{"compound": "amorphous Si₃N₄ surface with 4.3 NH₂ nm⁻² and 4.3 NH nm⁻²", "system": "reaction N-H* + HfI4 → N-HfI3* + HI at a full inhibitor layer of acetylacetone (enol) (bound by Hacac + NH2* → C5H7O2* + NH3; 3.4 per nm²), less one molecule per cell,, in-plane cell area 1.16 nm², pressure of the gas 10 Pa", "method": "transition-state theory on r2SCAN+rVV10", "remark": "not checked against measurements; from a constrained structure, not a true saddle; its edge-sharing tetrahedra may be unusually reactive; one patch of a glass that a learned potential made; the slab has a lower form; with estimated vibrations", "log10 of the prefactor of the reaction from the adsorbed state in s⁻¹ at 250 °C": 11.5, "log10 of the forward rate constant from the adsorbed state (s⁻¹) at 250 °C": -18.2}
{"compound": "non-crystalline SiO₂ with 4.1 surface OH groups per square nanometer", "system": "reaction O-[C5H13O2Si]* + Ru(EtCp)2 → O-Ru(EtCp)* + [C5H13O2Si]EtCp (Ru(EtCp)2 = bis(ethylcyclopentadienyl)ruthenium) at a full inhibitor layer of trimethoxy(propyl)silane (bound by Si(nPr)(OMe)3 + H* → SiC5H13O2* + CH4O; 2.8 per nm²), less one molecule per cell,, in-plane cell area 1.45 nm², pressure of the gas 10 Pa", "method": "transition-state theory on r2SCAN+rVV10", "remark": "not checked against measurements; from a constrained structure, not a true saddle; one patch of a glass that a learned potential made; the slab has a lower form; with estimated vibrations", "log10 of the prefactor of the reaction from the adsorbed state in s⁻¹ at 250 °C": 11.1, "log10 of the forward rate constant from the adsorbed state (s⁻¹) at 250 °C": -39.5}
{"compound": "bare copper(111)", "system": "reaction HfCp(NMe2)3 → Hf(C5H5)(NMe2)2* + NMe2* (HfCp(NMe2)3 = (cyclopentadienyl)tris(dimethylamido)hafnium) at a full inhibitor layer of benzotriazole (bound by benzotriazole → C6H4N3* + ½ H2; 4.7 per nm²), less one molecule per cell,, in-plane cell area 1.48 nm², pressure of the gas 10 Pa", "method": "transition-state theory on r2SCAN+rVV10", "remark": "not checked against measurements; a surface atom is drawn up, over an unknown barrier; from a constrained structure, not a true saddle; the inhibitors move aside, over an unknown barrier; with estimated vibrations", "log10 of the prefactor of the reaction from the adsorbed state in s⁻¹ at 250 °C": 9.8, "log10 of the forward rate constant from the adsorbed state (s⁻¹) at 250 °C": -21.0}
{"compound": "bare ruthenium(0001)", "system": "reaction Hf(NMe2)4 → Hf(NMe2)3* + NMe2* (Hf(NMe2)4 = tetrakis(dimethylamido)hafnium) at a full inhibitor layer of 1,3-dimethylimidazol-2-ylidene (bound by IMe → C5H7N2* + ½ H2; 3.8 per nm²), less one molecule per cell,, in-plane cell area 1.57 nm², pressure of the gas 10 Pa", "method": "transition-state theory on r2SCAN+rVV10", "remark": "not checked against measurements; from a constrained structure, not a true saddle; with estimated vibrations", "log10 of the prefactor of the reaction from the adsorbed state in s⁻¹ at 250 °C": 8.6, "log10 of the forward rate constant from the adsorbed state (s⁻¹) at 250 °C": -41.4}
{"compound": "bare tungsten(110)", "system": "reaction Mo(CO)6 → Mo(CO)5* + CO* at a full inhibitor layer of benzaldehyde (bound by benzaldehyde → C7H5O* + ½ H2; 2.0 per nm²), less one molecule per cell,, in-plane cell area 1.48 nm², pressure of the gas 10 Pa", "method": "transition-state theory on r2SCAN+rVV10", "remark": "not checked against measurements; from a constrained structure, not a true saddle; with estimated vibrations", "log10 of the prefactor of the reaction from the adsorbed state in s⁻¹ at 250 °C": 13.1, "log10 of the forward rate constant from the adsorbed state (s⁻¹) at 250 °C": 12.5}